Calculated properties

DFT-r2SCAN run on Ca3B2C4N4 (C2/m) finished: high-frequency dielectric constant = 5.54
r2SCAN+rVV10 run on potassium tetrabromoplatinate (P4/mmm) finished: mass density = 4.33 g/cm^3, energy relative to the most stable decomposition products = 31 meV/atom, cohesive energy per atom = 3.24 eV per atom
DFT-r2SCAN run on niobium metal (Im-3m) finished: formation enthalpy = 0.00 eV per atom
DFT-PBE run on Ba4Ag3 (I-43d) finished: formation enthalpy = -0.22 eV per atom
DD-r2SCANH with spin-orbit coupling run on KAuTe (Pmma) finished: theoretical VBM–CBM gap = 1.45 eV
r2SCAN+rVV10 run on Ge2S3 (C2/c) finished: formation enthalpy = -0.25 eV per atom
DFT-HSE06 run on ordered Ba0.25Ca0.75Te (P63/mmc) finished: theoretical VBM–CBM gap = 2.09 eV
DD-r2SCANH run on lithium orthovanadate (Pmn21) finished: E_g^dir − E_g (DD-r2SCANH) = 0.06 eV
DFT-r2SCAN run on KAcO2 (R-3m) finished: high-frequency dielectric constant = 3.38
DFT-r2SCAN run on NaAgO (Cmme) finished: hole effective mass in the heaviest direction = 2.993 m_e, smallest vertical energy distance from the hole band to the next band near the VB edge = 0.93 eV
DFT-r2SCAN run on ScMo3C3 (Pm-3m) finished: V/N = 11.7 Å^3/atom
DFT-r2SCAN run on orthorhombic perovskite calcium titanium oxide finished: direction-averaged phonon thermal conductivity of the isotopically pure crystal at room temperature from the Boltzmann transport equation with r2SCAN = 3.15 W/(m·K), four-phonon scattering rate of heat-carrying phonons normalized to their total rate at room temperature (Boltzmann equation, r2SCAN functional) = 20 %
DFT-r2SCAN run on PbSn2O6 (Cm), temperature: 300 finished: four-phonon scattering rate of heat-carrying phonons normalized to their total rate at room temperature (Boltzmann equation, r2SCAN functional) = 4 %, phonon mean-free-path at a normalised accumulated thermal conductivity of 0.5 at room temperature (Peierls–Boltzmann equation, r²SCAN) = 78.4 nm
PBEsol with the coupling to phonons run on NaB6 (Pm-3m) finished: electronic specific heat coefficient γ = 3.12 mJ/(mol K²)
DFT-r2SCAN run on NaBe2P2 (P-3m1) finished: theoretical VBM–CBM gap = 0.00 eV
r2SCAN+D4 run on 3R-MoS2 (R3m) finished: formation enthalpy = -1.00 eV per atom; vs lab value: MoS2 (P63/mmc): formation enthalpy -276 kJ/mol
DFT-PBEsol run on beta-brass (CuZn) finished: electron–phonon coupling constant times mean square phonon energy = 76 meV², Allen–Dynes logarithmic average frequency = 11.5 meV
DFT-r2SCAN run on tantalum monocarbide (P63/mmc) finished: mass density = 14.46 g/cm^3, energy relative to the most stable decomposition products = 9 meV/atom, cohesive energy per atom = 8.46 eV per atom, DOS(E_F) = 0.17 per eV per atom; vs lab value: TaC (NaCl type, Fm-3m): cohesive energy 8.49 eV per atom; TaC (rock salt, Fm-3m): density 14800 kg/m³, or 14.8 g/cm³
DFT-PBEsol run on HfVSi (P4/nmm) finished: ρ_ph(300 K) along the most conductive axis = 14.30 μΩ-cm, ρ_max/ρ_min over crystal directions = 2.13, resistivity due to phonon scattering at 77 K, calculated with Ziman's formula = 1.81 μΩ-cm, temperature coefficient of the phonon-limited resistivity at room temperature = 0.40 % per K, Drude transport lifetime τ_tr at room temperature = 20.0 fs, Drude plasma frequency ω_p from PBEsol = 3.75 eV
r2SCAN+rVV10 run on LaNiZnGe2 (I-4m2) finished: V/N = 17.9 Å^3/atom
DFT-r2SCAN run on Th2SeS2 (C2/m) finished: bandwidth of hyperbolic dispersion = 0.00 eV, chroma = 16, lightness L* = 43, red–green coordinate a* = 10, CIELAB yellow-blue coordinate b* = -13, minimum plasma energy over polarizations = 2.41 eV
r2SCAN+rVV10 run on Ca4Tl3H2 (I4/mmm) finished: spin polarization of the current (negative for minority spin) = 0.0 %, RMS Fermi velocity v_F,rms = 6.38 10⁵ m/s, lowest plasma frequency ω_p along any direction = 1.43 eV, ρ × λ = 17.3 10⁻¹⁶ Ω m², ρ × λ (best axis) = 12.8 10⁻¹⁶ Ω m², ρ × λ (worst-case axis) = 61.7 10⁻¹⁶ Ω m²
r2SCAN with independent particles and r2SCAN's gap, at long wavelengths run on SrCaSi (P4/nmm) finished: zero-frequency birefringence at the independent-particle level = 0.049, zero-frequency IPA refractive index n(0) = 3.31
DFT-r2SCAN run on AlRhO3 (R3m) finished: static ε_r = 9.9